DFT results

a collision-limit estimate on PBE0-D3(BJ) gives the gas-phase reaction GaCl2(NEt2) → GaCl2 + NEt2 (remark: not checked against measurements) a log10 of an upper bound on the high-pressure rate constant in s⁻¹ (200 °C) of -12.3, a log10 of an upper bound on the high-pressure rate constant in s⁻¹ (300 °C) of -6.7 and a log10 of an upper bound on the high-pressure rate constant in s⁻¹ (400 °C) of -2.8.
a collision-limit estimate on PBE0-D3(BJ) gives the gas-phase reaction ZrCl3(NHEt) → ZrCl3 + NHEt (remark: not checked against measurements) a log10 of an upper bound on the high-pressure rate constant in s⁻¹ (200 °C) of -23.9, a log10 of an upper bound on the high-pressure rate constant in s⁻¹ (300 °C) of -16.5 and a log10 of an upper bound on the high-pressure rate constant in s⁻¹ (400 °C) of -11.2.
a collision-limit estimate on r2SCAN-D4//PBE0-D3(BJ) predicts that the gas-phase reaction PtF → Pt + F (remark: not checked against measurements; spin-orbit coupling is treated only roughly; a ground state's spin is unsure; the program warned about an electronic state) has a log10 of an upper bound on the high-pressure rate constant in s⁻¹ (200 °C) of -18.7, a log10 of an upper bound on the high-pressure rate constant in s⁻¹ (300 °C) of -12.8 and a log10 of an upper bound on the high-pressure rate constant in s⁻¹ (400 °C) of -8.6.
a collision-limit estimate on CCSD(T)//PBE0-D3(BJ) gives the gas-phase reaction Ag(hfac)(PH3) → Ag(hfac) + PH3 (hfac: hexafluoroacetylacetonato) (remark: not checked against measurements) a log10 of an upper bound on the high-pressure rate constant in s⁻¹ (200 °C) of 3.2, a log10 of an upper bound on the high-pressure rate constant in s⁻¹ (300 °C) of 5.6 and a log10 of an upper bound on the high-pressure rate constant in s⁻¹ (400 °C) of 7.2.
a collision-limit estimate on r2SCAN-D4//PBE0-D3(BJ) gives the gas-phase reaction SiH2(SMe2) → SiH2 + Me2S (remark: not checked against measurements) a log10 of an upper bound on the high-pressure rate constant in s⁻¹ (200 °C) of 2.5, a log10 of an upper bound on the high-pressure rate constant in s⁻¹ (300 °C) of 5.0 and a log10 of an upper bound on the high-pressure rate constant in s⁻¹ (400 °C) of 6.8.
a collision-limit estimate on r2SCAN-D4//PBE0-D3(BJ) predicts that the gas-phase reaction TiBr3 → TiBr2 + Br (remark: not checked against measurements) has a log10 of an upper bound on the high-pressure rate constant in s⁻¹ (200 °C) of -26.0, a log10 of an upper bound on the high-pressure rate constant in s⁻¹ (300 °C) of -18.5 and a log10 of an upper bound on the high-pressure rate constant in s⁻¹ (400 °C) of -13.3.
a collision-limit estimate on ωB97M-V//PBE0-D3(BJ) predicts that the gas-phase reaction InCl2(OtBu) → InCl2 + OtBu (remark: not checked against measurements) has a log10 of an upper bound on the high-pressure rate constant in s⁻¹ (200 °C) of -13.0, a log10 of an upper bound on the high-pressure rate constant in s⁻¹ (300 °C) of -7.3 and a log10 of an upper bound on the high-pressure rate constant in s⁻¹ (400 °C) of -3.2.
a collision-limit estimate on PBE0-D3(BJ) predicts that the gas-phase reaction Se(SiMe3)Cl → SeCl + SiMe3 (remark: not checked against measurements) has a log10 of an upper bound on the high-pressure rate constant in s⁻¹ (200 °C) of -17.2, a log10 of an upper bound on the high-pressure rate constant in s⁻¹ (300 °C) of -11.0 and a log10 of an upper bound on the high-pressure rate constant in s⁻¹ (400 °C) of -6.7.
a collision-limit estimate on CCSD(T)//PBE0-D3(BJ) gives the gas-phase reaction ReO3(OiPr) → ReO3 + OiPr (remark: not checked against measurements) a log10 of an upper bound on the high-pressure rate constant in s⁻¹ (200 °C) of -26.7, a log10 of an upper bound on the high-pressure rate constant in s⁻¹ (300 °C) of -18.6 and a log10 of an upper bound on the high-pressure rate constant in s⁻¹ (400 °C) of -12.9.
a collision-limit estimate on r2SCAN-D4//PBE0-D3(BJ) predicts that the gas-phase reaction LaI2 → LaI + I (remark: not checked against measurements; a ground state's spin is unsure) has a log10 of an upper bound on the high-pressure rate constant in s⁻¹ (200 °C) of -25.6, a log10 of an upper bound on the high-pressure rate constant in s⁻¹ (300 °C) of -18.5 and a log10 of an upper bound on the high-pressure rate constant in s⁻¹ (400 °C) of -13.5.
a collision-limit estimate on ωB97M-V//PBE0-D3(BJ) predicts that the gas-phase reaction InBr3(C2H4) → InBr3 + C2H4 (remark: not checked against measurements) has a log10 of an upper bound on the high-pressure rate constant in s⁻¹ (200 °C) of 11.4, a log10 of an upper bound on the high-pressure rate constant in s⁻¹ (300 °C) of 12.3 and a log10 of an upper bound on the high-pressure rate constant in s⁻¹ (400 °C) of 13.0.
a collision-limit estimate on CCSD(T)//PBE0-D3(BJ) predicts that the gas-phase reaction GeI4 → GeI3 + I (remark: not checked against measurements) has a log10 of an upper bound on the high-pressure rate constant in s⁻¹ (200 °C) of -6.9, a log10 of an upper bound on the high-pressure rate constant in s⁻¹ (300 °C) of -2.6 and a log10 of an upper bound on the high-pressure rate constant in s⁻¹ (400 °C) of 0.5.
a collision-limit estimate on CCSD(T)//PBE0-D3(BJ) predicts that the gas-phase reaction Ni(PMe3)3 → Ni(PMe3)2 + PMe3 (remark: not checked against measurements) has a log10 of an upper bound on the high-pressure rate constant in s⁻¹ (200 °C) of 2.6, a log10 of an upper bound on the high-pressure rate constant in s⁻¹ (300 °C) of 5.3 and a log10 of an upper bound on the high-pressure rate constant in s⁻¹ (400 °C) of 7.2.
a collision-limit estimate on ωB97M(2)//PBE0-D3(BJ) gives the gas-phase reaction GeH3(OtBu) → GeH3 + OtBu (remark: not checked against measurements) a log10 of an upper bound on the high-pressure rate constant in s⁻¹ (200 °C) of -22.4, a log10 of an upper bound on the high-pressure rate constant in s⁻¹ (300 °C) of -15.3 and a log10 of an upper bound on the high-pressure rate constant in s⁻¹ (400 °C) of -10.3.
a collision-limit estimate on ωB97M-V//PBE0-D3(BJ) gives the gas-phase reaction ZnEtCl → ZnEt + Cl (remark: not checked against measurements) a log10 of an upper bound on the high-pressure rate constant in s⁻¹ (200 °C) of -33.2, a log10 of an upper bound on the high-pressure rate constant in s⁻¹ (300 °C) of -24.4 and a log10 of an upper bound on the high-pressure rate constant in s⁻¹ (400 °C) of -18.3.
a collision-limit estimate on ωB97M(2)//PBE0-D3(BJ) gives the gas-phase reaction AsMe2(SH) → AsMe2 + SH (remark: not checked against measurements) a log10 of an upper bound on the high-pressure rate constant in s⁻¹ (200 °C) of -12.7, a log10 of an upper bound on the high-pressure rate constant in s⁻¹ (300 °C) of -7.4 and a log10 of an upper bound on the high-pressure rate constant in s⁻¹ (400 °C) of -3.7.
a collision-limit estimate on CCSD(T)//PBE0-D3(BJ) predicts that the gas-phase reaction RuCl4 → RuCl3 + Cl (remark: not checked against measurements; a ground state's spin is unsure; the program warned about an electronic state) has a log10 of an upper bound on the high-pressure rate constant in s⁻¹ (200 °C) of -9.2, a log10 of an upper bound on the high-pressure rate constant in s⁻¹ (300 °C) of -4.4 and a log10 of an upper bound on the high-pressure rate constant in s⁻¹ (400 °C) of -1.1.
a collision-limit estimate on ωB97M(2)//PBE0-D3(BJ) gives the gas-phase reaction SbI2 → SbI + I (remark: not checked against measurements) a log10 of an upper bound on the high-pressure rate constant in s⁻¹ (200 °C) of -6.8, a log10 of an upper bound on the high-pressure rate constant in s⁻¹ (300 °C) of -2.9 and a log10 of an upper bound on the high-pressure rate constant in s⁻¹ (400 °C) of -0.2.
a collision-limit estimate on CCSD(T)//PBE0-D3(BJ) predicts that the gas-phase reaction BMe2(SH) → BMe2 + SH (remark: not checked against measurements) has a log10 of an upper bound on the high-pressure rate constant in s⁻¹ (200 °C) of -31.7, a log10 of an upper bound on the high-pressure rate constant in s⁻¹ (300 °C) of -23.0 and a log10 of an upper bound on the high-pressure rate constant in s⁻¹ (400 °C) of -16.8.
a collision-limit estimate on r2SCAN-D4//PBE0-D3(BJ) predicts that the gas-phase reaction WCl3(OH)3 → WCl3(OH)2 + OH (remark: not checked against measurements) has a log10 of an upper bound on the high-pressure rate constant in s⁻¹ (200 °C) of -16.1, a log10 of an upper bound on the high-pressure rate constant in s⁻¹ (300 °C) of -10.1 and a log10 of an upper bound on the high-pressure rate constant in s⁻¹ (400 °C) of -5.9.
a collision-limit estimate on ωB97M(2)//PBE0-D3(BJ) gives the gas-phase reaction Ti(NMe2)(OMe)3 → Ti(OMe)3 + NMe2 (remark: not checked against measurements) a log10 of an upper bound on the high-pressure rate constant in s⁻¹ (200 °C) of -11.6, a log10 of an upper bound on the high-pressure rate constant in s⁻¹ (300 °C) of -5.9 and a log10 of an upper bound on the high-pressure rate constant in s⁻¹ (400 °C) of -1.9.
a collision-limit estimate on ωB97M(2)//PBE0-D3(BJ) predicts that the gas-phase reaction SiH3Cl → SiH3 + Cl (remark: not checked against measurements) has a log10 of an upper bound on the high-pressure rate constant in s⁻¹ (200 °C) of -33.4, a log10 of an upper bound on the high-pressure rate constant in s⁻¹ (300 °C) of -24.6 and a log10 of an upper bound on the high-pressure rate constant in s⁻¹ (400 °C) of -18.5.
a collision-limit estimate on PBE0-D3(BJ) predicts that the gas-phase reaction Nb(O)Me3 → Nb(O)Me2 + Me (remark: not checked against measurements; a structure keeps a stray imaginary mode) has a log10 of an upper bound on the high-pressure rate constant in s⁻¹ (200 °C) of -14.9, a log10 of an upper bound on the high-pressure rate constant in s⁻¹ (300 °C) of -9.1 and a log10 of an upper bound on the high-pressure rate constant in s⁻¹ (400 °C) of -5.1.
a collision-limit estimate on ωB97M-V//PBE0-D3(BJ) predicts that the gas-phase reaction SbH2(NiPr2) → SbH2 + NiPr2 (remark: not checked against measurements) has a log10 of an upper bound on the high-pressure rate constant in s⁻¹ (200 °C) of -2.4, a log10 of an upper bound on the high-pressure rate constant in s⁻¹ (300 °C) of 1.3 and a log10 of an upper bound on the high-pressure rate constant in s⁻¹ (400 °C) of 3.9.